DFT results

[harmonic transition-state theory on RPBE//rev-vdW-DF2] decomposition of surface-bound CH3CHO to surface-bound CH3CO and hydrogen adatom on Mo(110): log10 k_fwd (s⁻¹) at 200 °C = 11.1, log10 k_fwd (s⁻¹) at 300 °C = 11.5, log10 k_fwd (s⁻¹) at 400 °C = 11.8, log₁₀(k_−1/s⁻¹), reverse step, per site with θ = 1 for each reacting adsorbate, T = 300 °C = 5.8, log10 of the reaction probability per incident gas molecule at 300 °C = 0.0
[harmonic transition-state theory on r²SCAN+rVV10//rev-vdW-DF2] reaction Ru(PhEt)(chd)* → Ru(cyclo[C(CHCH3)CHCHCHCHCH])(chd)* + H* on Ru(0001) precovered with 5.0 O per nm², 1.59 nm² cell, PhEt: ethylbenzene, chd: 1,3-cyclohexadiene (remark: the same calculation in rev-vdW-DF2 missed its lab check on clean surfaces' barriers; may be too fast, as any rise to the separated fragments isn't counted): log10 k_fwd (s⁻¹) at 200 °C = 9.1, log10 k_fwd (s⁻¹) at 300 °C = 9.7, log10 k_fwd (s⁻¹) at 400 °C = 10.2